{"formula": "amorphous InGaZnO4", "case": "O atom (bonded to 1 In, 1 Ga and 1 Zn; 2.11 Å from the defect) at an O vacancy (charge +2; the missing O was bonded to 2 In and 2 Zn; nearest metals Zn at 2.2 Å, In at 2.4 Å, In at 2.4 Å, Ga at 3.0 Å and Zn at 3.5 Å)", "xc": "LAK on r²SCAN geometries", "remark": "such values missed their lab check; a learned potential made the glass; includes a lasting rearrangement of the glass", "¹⁷O NMR quadrupolar coupling parameter C_Q [MHz]": 3.18}